According to derived from HSE06, and from the study of self-trapping (r2SCAN+rVV10, with the carrier's self-interaction removed), with any spin-orbit correction, Ba3SbI3 (I4132) has a calculated separation of the self-trapped hole level from the CBM (any SOC correction included in the gap) of 1.18 eV.